ωB97M(2) with measured sublimation enthalpies predicts that the reaction Ir(EtCp)(chd)(g) + 13 NH3(g) → Ir(s) + 13 HCN(g) + 43/2 H2(g) (chd: 1,3-cyclohexadiene) (remark: the same calculation in ωB97M-V missed its lab check) has an enthalpy of reaction at 298 K of 23.37 eV. CCSD(T) with measured sublimation enthalpies and rev-vdW-DF2's formation energy of the solid gives the reaction 3 Rh(C2H4)2Cp(g) + 2 Si2H6(g) → Rh3Si4(s) + 3 CpH(g) + 6 C2H4(g) + 9/2 H2(g) an enthalpy of reaction at 298 K of -5.74 eV. ωB97M-V with measured sublimation enthalpies and rev-vdW-DF2's formation energy of the solid gives the reaction 3 Pt(MeCp)(CH3)3(g) + 1/2 Si2Cl6(g) → Pt3Si(s) + 3 cyclo[C(CH2)CHCHCHCH](g) + 9/4 C2H4(g) + 9/2 CH4(g) + 3 HCl(g) (remark: this method missed its lab check) an enthalpy of reaction at 298 K of -2.15 eV. CCSD(T) with measured sublimation enthalpies and rev-vdW-DF2's formation energy of the solid gives the reaction 2 Al(CH3CH(CH2)CH3)3(g) + 1/2 [RhCl(PF3)2]2(g) → RhAl(s) + Al(CH3CH(CH2)CH3)2Cl(g) + 4 CH3C(CH2)CH3(g) + 2 PF3(g) + 2 H2(g) an enthalpy of reaction at 298 K of 0.10 eV. ωB97M(2) with measured sublimation enthalpies predicts that the reaction MoH2Cp2(g) + 10 H2O2(g) → Mo(s) + 10 CO2(g) + 16 H2(g) (remark: the same calculation in ωB97M-V missed its lab check) has an enthalpy of reaction at 298 K of -29.44 eV. ωB97M(2) with measured sublimation enthalpies gives the reaction Ru(MeCp)2(g) + 12 H2(g) → Ru(s) + 5/2 C2H4(g) + 7 CH4(g) (remark: the same calculation in ωB97M-V missed its lab check) an enthalpy of reaction at 298 K of -5.51 eV. ωB97M-V with measured sublimation enthalpies and rev-vdW-DF2's formation energy of the solid predicts that the reaction Ru(tmm)(CO)3(g) + AlCl3(g) + 1/2 H2(g) → RuAl(s) + 2 C2H2(g) + 3 CO(g) + 3 HCl(g) (tmm: trimethylenemethane) (remark: this method missed its lab check) has an enthalpy of reaction at 298 K of 6.92 eV. ωB97M-V with measured sublimation enthalpies and rev-vdW-DF2's formation energy of the solid gives the reaction Ir(EtCp)(cod)(g) + SiHCl3(g) + 7/2 H2(g) → IrSi(s) + cyclo[C(CHCH3)CHCHCHCH](g) + 2 C2H4(g) + C2H2(g) + 2 CH4(g) + 3 HCl(g) (cod: 1,5-cyclooctadiene) (remark: this method missed its lab check) an enthalpy of reaction at 298 K of 3.22 eV. ωB97M(2) with measured sublimation enthalpies predicts that the reaction Rh(CH2CHCH2)3(g) + 3/4 CH3OH(g) → Rh(s) + 3 CH3CHCH2(g) + 3/4 CO(g) (remark: the same calculation in ωB97M-V missed its lab check) has an enthalpy of reaction at 298 K of -1.02 eV. ωB97M-V with measured sublimation enthalpies and rev-vdW-DF2's formation energy of the solid predicts that the reaction 11/2 AlH3(N(CH3)3)(g) + TaCl5(g) → Al3Ta(s) + 5/2 AlHCl2(g) + 11/2 N(CH3)3(g) + 7 H2(g) (remark: this method missed its lab check) has an enthalpy of reaction at 298 K of -1.59 eV. ωB97M-V with measured sublimation enthalpies and rev-vdW-DF2's formation energy of the solid predicts that the reaction 3 Mo(PF3)6(g) + 2 SiHCl3(g) → Mo3Si(s) + SiCl4(g) + 18 PF3(g) + 2 HCl(g) (remark: this method missed its lab check) has an enthalpy of reaction at 298 K of 6.95 eV. CCSD(T) with measured sublimation enthalpies and rev-vdW-DF2's formation energy of the solid gives the reaction Ir(EtCp)(cod)(g) + Al(C2H5)3(g) → IrAl(s) + cyclo[C(CCH2)CHCHCHCH](g) + 7 C2H4(g) + H2(g) (cod: 1,5-cyclooctadiene) an enthalpy of reaction at 298 K of 4.89 eV.